Simulation summary

crystal  space group  case  method  remark  result
Sc12InAl3  P4/mmm  -  HISS  -  density of states within about 0.4 eV of the Fermi level 1.073 states/eV per atom
Ti5NbC2N4  P3m1  neutral Nb-on-Ti antisite (site 4 of 5), 48-atom cell  r2SCAN  doubtful: the cells may differ in a second way, such as a distortion that only some of them made, so their differences needn't come from the stated change  largest shift of a host atom 0.121 Å
MgScGa  F-43m, #216  (110) surface plane, 9.0 Å thick layer  r2SCAN  -  calculated band gap 0.28 eV
alpha-cristobalite GeO2  P41212  In substituting for Ge, 1 in 8  PBEsol  -  net spin moment of the cell 1 μB; largest spin moment on one atom 0.198 μB
RbCoBiCl₆  P312, #149  (11-20) surface plane, 10.0 Å thick layer  HISS  -  calculated band gap 4.54 eV
In₅Ga₃Te₂Se₆  Cm, #8  nanosheet, 1 monolayer  r2SCAN+D3(BJ)  doubtful  ionization potential 5.97 eV
AgAu₃In₄O₈  R-3m, #166  -  r2SCAN  -  hole mass (harmonic mean over directions) 0.518 m_e; energy of mixing from AgInO2 and AuInO2 in the R-3m structure -11.26 meV/atom
Ta₈Pb  I4/mmm, #139  -  SevenNet-0 (machine-learned potential)  -  elastic constant C44 27.44 GPa; highest zone-centre vibration of the computed cell 135.8 cm⁻¹; Poisson's ratio (Hill average) 0.432; longitudinal speed of sound in a polycrystal 3.443 km/s; transverse speed of sound in a polycrystal 1.193 km/s; elastic Debye temperature 152.0 K
MnGaAl₂  I4/mmm, #139  (100) surface plane, 7.5 Å thick layer  r2SCAN  -  work function 4.57 eV
Al2V2O7  C2/c  -  r2SCAN+D3(BJ)-ATM  -  calculated band gap 0.55 eV
FeAl₆  Cmcm, #63  substitutional Ni impurity at the Al site (site 3 of 3), substitution level 1/24  TM  -  density of states within about 0.4 eV of the Fermi level 0.328 states/eV per atom
tin ditelluride (SnTe₂)  P-3m1, #164  (10-10) surface plane, 11.1 Å thick layer  rev-vdW-DF2  -  surface energy 0.44 J/m2
Sc₂CoAl₃  P6₃/mmc, #194  neutral missing Sc atom, supercell size: 36 atoms, reference: pure elements  PET-OMat-S (machine-learned potential)  -  formation energy 2.40 eV
AgBSe₂  P-1, #2  nanosheet, number of layers: 2  N12-SX  -  electron effective mass 0.45 m_e
AgCN₄H₄  P-1, #2  -  HSE06+D3(BJ)  -  calculated widest gap near the Fermi level 4.055 eV; calculated gap between filled and empty levels 4.055 eV
In₃GaAs₄  P3m1, #156  (11-20) surface plane, 10.5 Å thick layer  PET-OMat-S+D3(BJ) (machine-learned potential)  -  surface energy 0.59 J/m2
trirutile Ta₂VO₆  -  substitutional In impurity at the vanadium site, substitution level 1/4  PBEsol  not the ground state; doubtful: the moment doesn't fit the electron count, so bands are partly filled on this k-mesh  net spin moment of the cell 8.644 μB; largest spin moment on one atom 1.915 μB
WNiIrCo  Ama2, #40  -  HSE06  doubtful: the cells may be in different spin or electronic states, so their differences needn't come from the stated change  energy of mixing from WIr2Co and WNi2Co in the Ama2 structure -88.97 meV/atom
Ca₂Au₂PSb  P3m1, #156  (11-20) surface plane, 8.9 Å thick layer  PBEsol  -  mean distance to the nearest neighbour 2.652 Å; distance between the film's outermost nuclei 8.099 Å; shortest distance between two atoms 2.430 Å
Zr₈Al₂C₃N₃  P-3m1, #164  neutral C antisite on the N site (site 1 of 2), 48 atoms/cell  PBEsol  -  density of states within about 0.4 eV of the Fermi level 0.277 states/eV per atom
Ti2NbAl3  P-3m1  (11-20) surface, 4.5 Å film  SevenNet-l3i5 (machine-learned potential)  -  surface energy 1.22 J/m2
Ti3Pd4In2  P-3m1  -  MS-B86bl  -  density of states within about 0.2 eV of the Fermi level 0.805 states/eV per atom; spin polarisation near the Fermi level 14.97 %; largest spin moment on one atom 0.734 μB
MgIrZn  I4mm, #107  (110) surface plane, 13.3 Å thick layer  r2SCAN  -  surface energy 1.59 J/m2
Bi₃SbSe₃Te₃  Cm, #8  neutral Sb antisite on the Bi site (site 1 of 3), supercell size: 30 atoms, reference: pure elements  mBEEF  doubtful: it includes the strain energy of another functional's geometry  formation energy 0.21 eV